Calculated properties

compound & symmetry & system & method & remark & result \\
\hline
trigonal InSiS3 & P-31m & (0001) plane strained biaxially by +0.5% & vdW-DF3-opt2 & - & elastic strain energy 0.424 meV per atom; average of the two in-plane principal stresses (tension taken as positive) 0.729 GPa \\
monoclinic Rh3PtGa2 & P2/m & (001) plane strained biaxially by +2% & MACE-MPA-0 (machine-learned potential) & - & elastic strain energy 10.68 meV per atom; average of the two in-plane principal stresses (tension taken as positive) 5.657 GPa \\
BeZnS2 & P-4m2 & -1.5% biaxial strain in the (001) plane & PBEsol & - & elastic strain energy 3.308 meV per atom; average of the two in-plane principal stresses (tension taken as positive) -1.964 GPa \\
tetragonal ordered PbSe0.25Te0.75 & P4/mmm & (110) plane strained biaxially by -1.5% & GFN1-xTB (tight binding) & - & elastic strain energy 12.52 meV per atom; average of the two in-plane principal stresses (tension taken as positive) -4.780 GPa \\
tetragonal Li2TlPO4 & I-42m & uniaxial [100] strain of -1.5%, laterally clamped & LAK & - & elastic strain energy 1.169 meV per atom; uniaxial stress (+ tensile, − compressive) -1.579 GPa \\
CdMg4S4Se & I-4m2 & -1.5% biaxial strain in the (110) plane & PBEsol & - & elastic strain energy 1.625 meV per atom; average of the two in-plane principal stresses (tension taken as positive) -0.750 GPa \\
tetragonal Li2O & P42/mnm & (110) plane strained biaxially by -2.4% & rigid-ion Morse (force field) & - & elastic strain energy 10.57 meV per atom; average of the two in-plane principal stresses (tension taken as positive) -7.582 GPa \\
SnCd4Se5 & I-4 & +3% biaxial strain in the (001) plane, other dimensions held & PET-MAD-S 1.6 (machine-learned potential) & - & elastic strain energy 15.03 meV per atom; average of the two in-plane principal stresses (tension taken as positive) 2.444 GPa \\
rhombohedral Sn5S2Se2Te & R3m & (10-10) plane strained biaxially by +1.2% & PET-OMat-S (machine-learned potential) & - & elastic strain energy 1.009 meV per atom; average of the two in-plane principal stresses (tension taken as positive) 0.505 GPa \\
orthorhombic GaAlB2P4 & Amm2 & (001) plane strained biaxially by -3% & vdW-DF2 & - & elastic strain energy 19.92 meV per atom; average of the two in-plane principal stresses (tension taken as positive) -6.615 GPa \\
monoclinic ordered Cs0.2K0.8H & C2/m & (001) plane strained biaxially by -0.5% & LDA & - & elastic strain energy 0.109 meV per atom; average of the two in-plane principal stresses (tension taken as positive) -0.169 GPa \\
rhombohedral SnGe3S2Se2 & R3m & -1.5% biaxial strain parallel to (0001), zero out-of-plane strain & r²SCAN & doubtful: it relaxed to a cell whose proportions differ from the given one's by over 8% & elastic strain energy 4.007 meV per atom; average of the two in-plane principal stresses (tension taken as positive) -1.859 GPa \\
gamma-TaNO & - & (001) plane strained biaxially by -1.6% & AM05 & - & elastic strain energy 10.57 meV per atom; average of the two in-plane principal stresses (tension taken as positive) -7.938 GPa \\
tetragonal ordered Mg0.25Zn0.75O & I-42m & uniaxial strain ε = +0.5% along [100] & PET-OMat-S+D3(BJ) (machine-learned potential) & - & elastic strain energy 0.071 meV per atom; uniaxial stress (+ tensile, − compressive) 0.340 GPa \\
wurtzite BeTe & - & +2.4% biaxial strain parallel to (0001), zero out-of-plane strain & GFN1-xTB (tight binding) & - & elastic strain energy 16.59 meV per atom; average of the two in-plane principal stresses (tension taken as positive) 4.905 GPa \\
BaSrBi2S5 & Cm & +3.6% shear strain between [100] and [010] & SevenNet-l3i5 (machine-learned potential) & - & elastic strain energy 2.518 meV per atom; shear stress τ 0.746 GPa \\